{"compound": "Th₂Pd₂In", "space_group": "No. 127", "method": "vdW-DF2", "DOS within ~0.4 eV of EF [states/eV per atom]": 0.730}
{"compound": "SnPtS₂Te₂", "space_group": "No. 44", "method": "DFT-PBEsol", "DOS within ~0.4 eV of EF [states/eV per atom]": 0.279, "polycrystalline shear modulus in the Voigt-Reuss-Hill approximation [GPa]": 19.23, "polycrystalline Young's modulus (Hill) [GPa]": 48.08, "Hill-averaged Poisson ratio": 0.250, "isotropic aggregate VP [km/s]": 2.909, "polycrystalline transverse sound velocity [km/s]": 1.679}
{"compound": "Co₂ZrSi₂", "space_group": "No. 139", "method": "DFT-PBEsol", "DOS within ~0.4 eV of EF [states/eV per atom]": 0.567}
{"compound": "ZnB₂CrO₆", "space_group": "No. 148", "system": "V_Cr×, calculated in a cell of 40 atoms", "method": "DFT-PBEsol", "DOS within ~0.4 eV of EF [states/eV per atom]": 0.318, "spin polarisation near the Fermi level [%]": 77.35, "total spin moment per cell [Bohr magnetons]": 2, "highest spin magnetic moment among all atomic sites [Bohr magnetons]": 1.090}
{"compound": "Au₉In₃BiSb₂", "space_group": "No. 146", "method": "WC", "DOS within ~0.4 eV of EF [states/eV per atom]": 0.325}
{"compound": "δ′-NbN", "space_group": "P63/mmc", "system": "Ti substituting for Nb, 1 in 18", "method": "OFR2", "DOS within ~0.4 eV of EF [states/eV per atom]": 0.247}
{"compound": "Fe3CoPtNi3", "space_group": "Fmmm", "method": "DFT-HSE06", "remark": "doubtful: the cell isn't fully relaxed", "DOS within ~0.4 eV of EF [states/eV per atom]": 0.271, "spin polarisation near the Fermi level [%]": -23.76, "highest spin magnetic moment among all atomic sites [Bohr magnetons]": 3.503}
{"compound": "Sc₅Si₆", "space_group": "No. 10", "method": "DFT-r2SCAN", "DOS within ~0.4 eV of EF [states/eV per atom]": 0.413}
{"compound": "Ag₇Cu", "space_group": "No. 139", "system": "Cuᵢ×, calculated in a cell of 32 atoms", "method": "DFT-r2SCAN", "DOS within ~0.4 eV of EF [states/eV per atom]": 0.264}
{"compound": "MgV₂O₄", "space_group": "No. 74", "system": "S_O (next to 2 Mg and 2 V), sublattice concentration 1/16", "method": "DFT-r2SCAN", "DOS within ~0.4 eV of EF [states/eV per atom]": 0.233, "spin polarisation near the Fermi level [%]": 99.99, "total spin moment per cell [Bohr magnetons]": 16, "highest spin magnetic moment among all atomic sites [Bohr magnetons]": 1.788}
{"compound": "hexagonal Co₃N", "system": "Br_N, sublattice concentration 1/6", "method": "DFT-r2SCAN", "DOS within ~0.4 eV of EF [states/eV per atom]": 0.760, "spin polarisation near the Fermi level [%]": -55.34, "total spin moment per cell [Bohr magnetons]": 29.71, "highest spin magnetic moment among all atomic sites [Bohr magnetons]": 1.952}
{"compound": "LaAuCuGa2", "space_group": "Cmme", "system": "Zn substituting for Au, 1 in 6", "method": "MS-B86bl", "DOS within ~0.4 eV of EF [states/eV per atom]": 0.512}